* amorphous SiO2 with 4.1 OH/nm², reaction [C2F3O2]* + MoCl5 → Cl* + [C2F3O2]MoCl4 at a full inhibitor layer of CF3COOH (bound by CF3COOH + OH* → C2O2F3* + H2O; 3.4 per nm²), cell footprint 1.45 nm², gas pressure set to 10 Pa: transition-state theory on optB88-vdW//r2SCAN+rVV10 (remark: not checked against measurements; one patch of a glass that a learned potential made; the slab has a lower form; with estimated vibrations) Arrhenius activation energy for reaction from the adsorbed state (400 °C) 1.71 eV, log10 k_fwd (k_fwd in s⁻¹, adsorbed reactant) at 400 °C 0.4, log10 of the rate constant of the reverse reaction in s⁻¹ at 400 °C 4.2, log10 of the reaction probability at 400 °C -12.0